DFT results

* ordered ZnS0.25Se0.5Te0.25 (I-42m, no. 121), [001] axis strained uniaxially by -1%: DFT-PBEsol (remark: doubtful) mean electronic relative permittivity 7.590, long-wavelength refractive index (mean over directions) 2.755
* Hf3N4 (C2/m, no. 12): DFT-r2SCAN elastic Debye temperature 493.8 K
* MgKRbH4 (I4mm, no. 107), pressurized to 5 GPa: PBEsol+D4 static dielectric constant 6.6
* ordered Al2SnTe0.5S0.5 (I-4, no. 82): DFT-HSE06 formation energy -0.25 eV/atom